DFT results

Crystal & Space group & Case & Functional & Remark & Result \\
\hline
surface reaction CH2CH_ads → CH2C_ads + H_ads on TiN(100), N/Ti termination & - & - & optB88-vdW//rev-vdW-DF2 & the same calculation in rev-vdW-DF2 missed its lab check & activation barrier from the adsorbed reactant 1.28 eV \\
Ta2NiSe5 & Cmcm & r2SCAN structure, axes a < b < c & PBEsol + Boltzmann transport with a constant mean free path & not checked against measurements; without dispersion, so weakly bound layers or chains may lie too far apart & transverse orbital magnetoresistance Δρ/ρ (averaged over three axes, with field times mean free path at 100 T nm) 7.6 %; transverse orbital magnetoresistance Δρ/ρ (averaged over three axes, with field times mean free path at 1000 T nm) 120 %; longitudinal orbital magnetoresistance Δρ/ρ (averaged over three axes, with field times mean free path at 100 T nm) 4.7 %; longitudinal orbital magnetoresistance Δρ/ρ (averaged over three axes, with field times mean free path at 1000 T nm) 38 % \\
hexagonal AlN & P6_3mc, No. 186 & wurtzite phase, under uniaxial compressive stress in the [10-10] direction & r2SCAN & - & distance between the Al-N neighbours that the load stretches most (at 10% compressive strain) 1.888 Å; distance between the Al-N neighbours that the load stretches most (at 12% compressive strain) 1.887 Å; distance between the Al-N neighbours that the load stretches most (at 14% compressive strain) 1.888 Å; distance between the Al-N neighbours that the load stretches most (at 15% compressive strain) 1.889 Å; distance between the Al-N neighbours that the load stretches most (at 16% compressive strain) 1.892 Å \\
amorphous SiO2 on amorphous InGaZnO4 & - & Zn atom (bonded to 5 O at 1.96 to 2.18 Å; 3.8 Å into the amorphous InGaZnO4 from the interface) in a stack & HSE06 & one small model of the interface & intrinsic-atomic-orbital (IAO) charge of Zn (ground state) 1.53 e \\
non-crystalline In-Ga oxide of metal composition In:Ga = 3:1 & - & O atom (bonded to 4 In at 2.09 to 2.48 Å), sample 4, generated by quenching, no defect introduced & r2SCAN with semicore states & such values missed their lab check; a learned potential made the glass & quadrupole coupling C_Q of ¹⁷O 3.43 MHz \\
ICl + Cl⁺ dissociation channel of isolated ICl2⁺ & - & - & ωB97M-V//ωB97X-D3(BJ) & not checked against measurements & dissociation energy at 0 K 4.91 eV \\
the reaction Al(CH3)3* + NiCl2* → Al(CH3)3Cl* + NiCl* on Al/Ni-terminated NiAl(110) & - & - & harmonic transition-state theory on rev-vdW-DF2 & this method missed its lab check on barriers; close to its periodic image, so may depend on the cell's size; a lower path, on which other bonds change too, may exist; only an estimate, as no saddle converged; further bonds break past the saddle & log10 of the forward rate constant in s⁻¹ (200 °C, per site at unit coverages) 3.2; log10 of the forward rate constant in s⁻¹ (300 °C, per site at unit coverages) 4.7; log10 of the forward rate constant in s⁻¹ (400 °C, per site at unit coverages) 5.8; log10 of the backward rate constant in s⁻¹ (300 °C, per site at unit coverages) 8.0 \\
dissociative electron ionisation of isolated InBr3(C2H4) (products: InBr3, C2H4⁺, 2 e⁻) & - & - & B2GP-PLYP-D3(BJ)//ωB97X-D3(BJ) & not checked against measurements & thermochemical threshold energy at 0 K 10.81 eV \\
the reaction CH2CO* + O* → CHCO* + OH* on Rh(111) & - & - & rev-vdW-DF2 & this method missed its lab check; a lower path, on which other bonds change too, may exist & activation barrier from the separately adsorbed reactants 1.38 eV \\
monoclinic HfO2 & P21/c & Mn on Hf's site, net spin 4 μB at charge -1 and 5 μB at charge -2 & DD-r2SCAN & - & mass-weighted displacement ΔQ between the charge states (-1/-2) 2.84 amu^½ Å; largest displacement of an atom between the charge states (-1/-2) 0.24 Å \\
InGaZnO4 (amorphous) & - & O atom (bonded to 2 In, 1 Ga and 1 Zn; 3.76 Å from the defect) at interstitial H (charge +1; as a hydroxyl; nearest metals Zn at 2.3 Å, Zn at 2.3 Å, Zn at 2.6 Å, Zn at 2.6 Å and In at 2.8 Å) & LAK on r2SCAN geometries & such values missed their lab check; a learned potential made the glass & quadrupole coupling C_Q of ¹⁷O 2.24 MHz \\
gas-phase dissociation CF3OCF=CF2⁻ → CF3O⁻ + C2F3 & - & parent molecule: perfluoro(methyl vinyl ether) & ωB97M-V//ωB97X-D3(BJ) & not checked against measurements & dissociation energy at 0 K 0.67 eV \\
isolated neutral Si–Ca atom pair & - & lowest electronic state found, relative to the separated-atom limit & scalar-relativistic MP2 & not checked against measurements & interaction energy (0.45 Å apart) 896.8 eV; interaction energy (0.5 Å apart) 667.2 eV; interaction energy (0.6 Å apart) 399.4 eV; interaction energy (0.7 Å apart) 261.1 eV; interaction energy (0.8 Å apart) 180.9 eV; interaction energy (0.9 Å apart) 123.4 eV \\
hexagonal GaAu2Mg & P6_3/mmc, No. 194 & - & HSE06 & not checked against measurements & ballistic conductance per area (across the (0001) plane) 0.361 ×10¹⁵ S/m²; ballistic conductance per area (across the (10-10) plane) 0.614 ×10¹⁵ S/m²; ballistic conductance per area (across the (11-20) plane) 0.585 ×10¹⁵ S/m²; ballistic conductance per area (across the (10-11) plane) 0.589 ×10¹⁵ S/m²; ballistic conductance per area (mean over all planes) 0.537 ×10¹⁵ S/m² \\
gas-phase reaction SeH(OMe) → SeH + OMe & - & - & a collision-limit estimate on ωB97M-V//PBE0-D3(BJ) & not checked against measurements & log10 of an upper bound on the high-pressure rate constant in s⁻¹ (200 °C) -5.4; log10 of an upper bound on the high-pressure rate constant in s⁻¹ (300 °C) -1.5; log10 of an upper bound on the high-pressure rate constant in s⁻¹ (400 °C) 1.2 \\
amorphous In-Ga-Zn oxide (In:Ga:Zn = 2:1:1) & - & In atom (bonded to 5 O; 3.87 Å from the defect) at interstitial H (charge -1; as H on metal; nearest metals Zn at 1.5 Å, Ga at 2.1 Å, In at 2.6 Å, In at 3.2 Å and Ga at 3.5 Å) & LAK on r2SCAN geometries & such values missed their lab check, which had only other elements; a learned potential made the glass; usually not the lowest form at this charge & quadrupole coupling C_Q of ¹¹⁵In -173 MHz \\